Computed values

We ran HSE06 on H interstitial near the interface of SiO2 and Si0.75Ge0.25(110) strained to Si (z = 4.3 Å into a-SiO2 (z = 0 at interface 1), nearest bonded atoms 1 Si at q = +1 and 1 Si at q = -1) (remark: one site in one model; one charge is only metastable; its rebonding leaves an atom further out short of a bond; this method missed its lab check) and found that its Fermi level position above the Si0.75Ge0.25 VBM where the stable charge state changes between +1 and 0 is 1.54 eV, its E_CBM(Si0.75Ge0.25) − ε(+1/0) is -0.65 eV, its (+1/0) charge transition level above the VBM of amorphous SiO2 is 5.36 eV, its CTL (+1/0) depth below the a-SiO2 CBM is 2.11 eV, its Fermi level position above the Si0.75Ge0.25 VBM where the stable charge state changes between 0 and -1 is -0.69 eV and its E_CBM(Si0.75Ge0.25) − ε(0/-1) is 1.59 eV.